Simulation summary

With r2SCAN meta-GGA, we obtain for tetragonal Ca2IrAuC (space group P4/mmm) an Ir–C nearest-neighbor distance of 1.90 Å, a Ca–C nearest-neighbor distance of 2.56 Å and a Ca–Au nearest-neighbor distance of 3.19 Å.

Calculations on monoclinic NaTl2NpCl6 (space group C2/m) with r²SCAN+rVV10 yield a Na–Cl nearest-neighbor distance of 2.72 Å, a Np–Cl nearest-neighbor distance of 2.72 Å and a Tl–Cl nearest-neighbor distance of 3.20 Å.

Calculations on Zr3PtN (space group Cmcm) with r2SCAN meta-GGA yield a Zr–N nearest-neighbor distance of 2.29 Å and a Zr–Pt nearest-neighbor distance of 2.78 Å.

With r2SCAN meta-GGA, we obtain for tetragonal PrCoSb2 (space group P4/nmm) a Co–Sb nearest-neighbor distance of 2.55 Å, a shortest Sb–Sb distance of 3.11 Å and a Pr–Co nearest-neighbor distance of 3.25 Å.